Computed values

| crystal | space group | system | functional | result |
|---|---|---|---|---|
| CdSiNSb | No. 156 | +1.5% strain along the [1-100] axis, no transverse cell relaxation | DFT-PBE | nearest-neighbor distance averaged over all atoms 2.099 angstrom; shortest bond length from Si to its first coordination sphere 1.712 angstrom; longest Si bond length in the first coordination shell 1.712 angstrom |
| tantalum disulfide | - | freestanding sheet | DFT-PBE | nearest-neighbor distance averaged over all atoms 2.484 angstrom; thickness d from the bottommost to the topmost atom 3.130 angstrom; length of lattice vector a 3.342 angstrom; ⟨dNN⟩ (Ta site, 6-fold coordination) 2.484 angstrom |
| Nb2CN | No. 164 | (0001)-plane biaxial strain: +2%, cell clamped out of plane | DFT-PBEsol | nearest-neighbor distance averaged over all atoms 2.226 angstrom; shortest bond length from N to its first coordination sphere 2.250 angstrom; longest N bond length in the first coordination shell 2.250 angstrom |
| ZrMoN2 | P-6m2 | +1.5% biaxial strain in the (0001) plane, other dimensions held | DFT-PBEsol | nearest-neighbor distance averaged over all atoms 2.210 angstrom; shortest bond length from Mo to its first coordination sphere 2.165 angstrom; longest Mo bond length in the first coordination shell 2.165 angstrom |
| InGa6Sb7 | No. 44 | +1.5% strain along the [010] axis, no transverse cell relaxation | DFT-PBEsol | nearest-neighbor distance averaged over all atoms 2.672 angstrom; shortest bond length from Sb to its first coordination sphere 2.658 angstrom; longest Sb bond length in the first coordination shell 2.824 angstrom |
| Ti2O3 | R-3c | on the lattice of In2O3 | DFT-PBEsol | nearest-neighbor distance averaged over all atoms 2.038 angstrom; ⟨dNN⟩ (Ti site, 6-fold coordination) 2.164 angstrom |
| alpha-lithium aluminum oxide | No. 166 | (0001)-plane biaxial strain: +1%, cell clamped out of plane | DFT-PBEsol | nearest-neighbor distance averaged over all atoms 1.974 angstrom; shortest bond length from Li to its first coordination sphere 2.118 angstrom; longest Li bond length in the first coordination shell 2.118 angstrom |
| TaNb4C5 | No. 12 | +3% strain along the [010] axis, no transverse cell relaxation | DFT-PBEsol | nearest-neighbor distance averaged over all atoms 2.218 angstrom; shortest bond length from C to its first coordination sphere 2.205 angstrom; longest C bond length in the first coordination shell 2.265 angstrom |
| TiZrS2Se2 | - | sheet | DFT-PBE | nearest-neighbor distance averaged over all atoms 2.521 angstrom; thickness d from the bottommost to the topmost atom 3.272 angstrom; length of lattice vector a 3.597 angstrom; b 6.254 angstrom; ⟨dNN⟩ (Zr site, 6-fold coordination) 2.635 angstrom |
| GaSbSeTe2 | - | freestanding sheet | DFT-PBE | nearest-neighbor distance averaged over all atoms 2.846 angstrom; thickness d from the bottommost to the topmost atom 7.002 angstrom; length of lattice vector a 4.059 angstrom; ⟨dNN⟩ (Ga site, 6-fold coordination) 2.837 angstrom |
| Si2GeSn | No. 25 | (001)-plane biaxial strain: +3%, cell clamped out of plane | DFT (LDA) | nearest-neighbor distance averaged over all atoms 2.482 angstrom; shortest bond length from Si to its first coordination sphere 2.435 angstrom; longest Si bond length in the first coordination shell 2.590 angstrom |
| Y2Ga2AlInN6 | No. 1 | +1.5% strain along the [001] axis, no transverse cell relaxation | DFT (LDA) | nearest-neighbor distance averaged over all atoms 1.984 angstrom; shortest bond length from Y to its first coordination sphere 2.221 angstrom; longest Y bond length in the first coordination shell 2.335 angstrom |